First-principles data

| Formula | Symmetry | Case | Method | Remark | Result |
|---|---|---|---|---|---|
| the W vacancy on Si/W-terminated C11b WSi2(110) | - | ideal cut | RPBE | the same calculation in r2SCAN missed its lab check on pure metals' adatoms; its lowest form is Si vacancy plus Si on W's site; this ideal face wouldn't be stable in equilibrium | migration barrier (along [-110]) 1.81 eV |
| strontium- and germanium-codoped wurtzite AlN, with 12.5% and 12.5% of cation sites occupied, respectively | - | zero pressure, single Al36Sr6Ge6N48 SQS realization, uniform (no nucleation or domain walls) switching through the layered hexagonal structure | r2SCAN+rVV10 | - | volume per cation site (at the transition state) 21.94 Å³; c/a ratio (at the transition state) 1.277; theoretical band gap (at the transition state) 1.79 eV |
| vacant oxygen site near the boundary between (11-20)-oriented ZnO and its amorphous Al2O3 overlayer | - | 3.9 Å into the ZnO from interface 2, site bonded to 4 Zn | hybrid DFT (HSE06) | one site in one model; this method missed its lab check; includes rebonding | mass-weighted displacement ΔQ between the charge states (+2/0) 12.5 amu^½ Å |
| SiO2 (amorphous, ordinary density, from bond switching) | - | reaction Si-O + HBr → Si-Br + H-O of one molecule with one Si-O bond, for cleavage of one 1.64 Å bond selected for a low transition-state energy, where the attacked Si has 4 O neighbors and the departing O has 2 Si neighbors, with an Si–O–Si angle of 113° | rev-vdW-DF2 on r2SCAN+rVV10 geometries | the same calculation in r2SCAN+rVV10 missed its lab check on reaction energies; the glass is a bond-switching model | reaction energy (from the free gas and the empty glass, negative if favourable) 0.55 eV |
| reaction CHCHC* → CHC* + CH* on Ni-terminated δ-Ni2Si(100) (axes b < a < c) precovered with 15.3 Si per nm² | - | 1.05 nm² surface supercell | RPBE//rev-vdW-DF2 | not checked against measurements | reaction energy (each species adsorbed separately) -0.09 eV |
| anatase TiO2 | I41/amd | Ge on Ti's site, net spin 1 μB at charge +1 and 0 μB at charge 0 | DFT (r2SCAN) | one charge would lose its carrier to a band; such energies were too low in their lab check | vertical emission energy if radiative (electron capture at charge +1) 1.51 eV |
| the gas-phase ligand exchange ScBr3 + SiH2Cl2 → ScHBr2 + SiHBrCl2 | - | - | ωB97X-D3(BJ) | - | transition-state entropy at 298 K and 1 bar (relative to the separated reactants, singlet path, step 1 of 2) -177.3 J/(mol K); zero-point contribution to the transition-state enthalpy (relative to the separated reactants, singlet path, step 1 of 2) 3.9 kJ/mol |
| the reaction ZrBr* + H* → Zr* + HBr* on Al-terminated D023-ZrAl3(110) | - | - | harmonic transition-state theory on r2SCAN+rVV10//rev-vdW-DF2 | the same calculation in rev-vdW-DF2 missed its lab check on barriers | log10 of the backward rate constant in s⁻¹ (300 °C, per site at unit coverages) 12.8 |
| indium zinc oxide (amorphous, 1 In per 2 Zn) | - | O atom (bonded to 1 In and 3 Zn; 3.97 Å from the defect) at interstitial H (charge +1; as a hydroxyl; nearest metals Zn at 2.4 Å, Zn at 2.5 Å, Zn at 2.6 Å, In at 2.7 Å and Zn at 3.0 Å) | HSE06 on r2SCAN geometries | such values missed their lab check; a learned potential made the glass | quadrupole coupling C_Q of ¹⁷O 2.77 MHz |
| Cl-terminated Si(111) (one Cl per top-layer Si atom) | - | F atom (bonded to Si of the surface; F-surface Si 1.57 Å; one of 2 alike) of reacted ClF3 (split into Cl (on Si), 2 × F (on Si) and Cl2FSi (with Cl2Si from the slab, with no bond to the surface)), adsorbed at an areal density of 0.87/nm² | PBEsol ΔSCF on r2SCAN+rVV10 geometries | other products may be lower | core-level F 1s binding energy (from the vacuum level of the adsorbate-free surface, calibrated to one measured line) 692.53 eV |
| beta-Ga2O3 | C2/m | defect pair of a N atom occupying an O lattice site and a Cl atom occupying an O lattice site, charge +1, spin 1/2, on the O site with 3 Ga at a mean 1.91 Å and the O site with 3 Ga at a mean 1.87 Å, about C1 symmetry, nucleus: Ga with 3 O at 1.83 to 1.86 Å and 1 N at 1.89 Å, 1.89 Å from the atom with the most spin | PBEsol on HSE06 geometries | the isotropic part lacks core polarization | isotropic ⁶⁹Ga hyperfine coupling a -108 MHz; axial ⁶⁹Ga hyperfine coupling b (A∥ = a + 2b) 2.70 MHz |
| polar orthorhombic (Pca21) Hf0.5Zr0.5O2 with Ca on 6.25% of the cation sites and compensating vacancies on 3.12% of the O sites | - | (111) film at -2% biaxial strain, one quasi-random Hf15Zr15Ca2O62 cell, uniform polarization reversal with the polar and spacer layers swapping roles | r2SCAN+rVV10 | this method missed its lab check; real films switch at far lower fields | intrinsic coercive field from the path's steepest slope (forward) 9.4 MV/cm; intrinsic coercive field from the path's steepest slope (backward) 4.0 MV/cm |
| monoclinic HfO2 | - | defect pair of a Ti atom occupying a Hf lattice site and a N atom occupying an O lattice site, charge +2, spin 1/2, on the O site with 3 Hf at a mean 2.08 Å, about C1 symmetry, nucleus: Hf with 7 O at 2.02 to 2.25 Å, 3.04 Å from the atom with the most spin | r2SCAN on HSE06 geometries | hardly checked against measurements for such a metal; the isotropic part lacks core polarization | isotropic ¹⁷⁷Hf hyperfine coupling a 30.4 MHz; axial ¹⁷⁷Hf hyperfine coupling b (A∥ = a + 2b) 2.71 MHz |
| interstitial H at the interface between SiO2 and Si0.75Ge0.25(001) strained to the Si lattice | - | amorphous SiO2 layer, 0.6 Å away from interface 1, bonded to 1 silicon atom(s) when the charge is +1 and 1 when it is -1 | DFT (r2SCAN) | one site in one model; shallow levels aren't counted; includes a wider rearrangement of the stack; its rebonding leaves an atom further out short of a bond | stable charge with the Fermi level at the VBM of Si0.75Ge0.25 1 e; stable charge with the Fermi level at the CBM of Si0.75Ge0.25 0.00 e |
| tetragonal (P42/nmc) ZrO2 with Mg on 6.25% of the cation sites and compensating vacancies on 3.12% of the O sites | - | clamped to the polar phase's (111) plane at +2% biaxial strain, in its own lowest orientation, one quasi-random Zr30Mg2O62 cell | HSE06 on r2SCAN+rVV10 geometries | the same calculation in r2SCAN+rVV10 missed its lab check; the tetragonal cell is distorted, and is tetragonal only on average | energy relative to the monoclinic film -14.6 meV per formula unit |
| vacancy on the Si site near the SiO2-on-4H-SiC(1-100) interface | - | 3.8 Å into the 4H-SiC from interface 2, at a site bonded to 4 C, Fermi level at the VBM of 4H-SiC, against Si | HISS | one site in one model; not checked against measurements | formation energy (charge -1) 10.07 eV; formation energy (charge -2) 12.94 eV; formation energy (charge -3) 16.22 eV; formation energy (charge -4) 20.04 eV |